Computed values

When B diffusion along the Σ13 (31-40)[0001] symmetric tilt grain boundary in hcp Ru is calculated with PBEsol (remark: the same calculation in r2SCAN missed its lab check), the energy barrier for interstitial boron migration parallel to [0001] is 1.26 eV and the energy barrier for interstitial boron migration parallel to [5-720] is 2.58 eV.

We ran r2SCAN on diffusion of boron along the Σ3 (112)[1-10] symmetrical tilt grain boundary in face-centered cubic rhodium (remark: this method missed its lab check) and found that its energy barrier for interstitial boron migration parallel to [1-10] is 1.05 eV and its energy barrier for interstitial boron migration parallel to [11-1] is 2.71 eV.

We ran r2SCAN+rVV10 on B diffusion along the coincidence interface of Rh(111) with two sheets of graphene (matched at 13:16 surface cells, rotated by 13.9°, graphene strained by -1.6% and -1.6%) (remark: the same calculation in r2SCAN missed its lab check; an idealized interface) and found that its energy barrier for interstitial boron migration parallel to [-101] is 0.69 eV and its energy barrier for interstitial boron migration parallel to [1-21] is 0.69 eV.

When diffusive transport of boron along the Rh(111)/TiN(111) coincidence interface (TiN terminated by N) (matched at 16:13 surface cells, rotated by 13.9°, TiN strained by -0.4% and -0.4%) is calculated with r2SCAN (remark: this method missed its lab check; an idealized interface), the energy barrier for interstitial boron migration parallel to [-101] is 1.24 eV and the energy barrier for interstitial boron migration parallel to [1-21] is 1.24 eV.